Computed values

Calculations on the Li3Al2 (0001) surface [R-3m] (film 4.7 angstroms in thickness) with LDA (remark: doubtful: it includes the strain energy of another functional's geometry) yield a surface energy σ of 0.96 J/m^2.
Calculations on a (10-10)-cut slab of GaSb (thickness ~11 Å, P replacing the outermost Sb atoms) with PBEsol yield a mean nearest-neighbour distance of 2.489 Å, a vertical distance between the top and bottom atoms of 8.400 Å and a shortest interatomic distance between a substituted site and the remainder of the film of 2.268 Å.
Calculations on the Sn_Ge defect in ordered In2Si0.5Ge1.5O7 [R-3m] (sublattice concentration 1/6) with PBE yield a unit-cell parameter a of 7.063 Å, a c lattice constant of 16.88 Å, an average bond length at the dopant site (6 nearest neighbors) of 2.075 Å and a lattice volume change on a per-atom basis of 2.213 %.
Calculations on the Ga2Al2PN3 (110) surface [Fmm2] (film 9.5 angstroms in thickness) with PBE yield a VBM depth below vacuum of 4.46 eV.